compound	space group	case	theory	density of states within about 0.4 eV of the Fermi energy [states/eV per atom]
Rh3Sn4	R-3m	-	HSE12s	0.349
BaNiCu2	R3m	neutral Cu vacancy (site 2 of 2), 32-atom cell	SOGGA	0.619
LaAuZn2In	I-4m2	Mg substituting for In, 1/5 substitution	PBEsol	0.659
Sc4BiSe3	Pmmm	neutral H interstitial defect, supercell size: 32 atoms	r²SCAN+SOC	0.568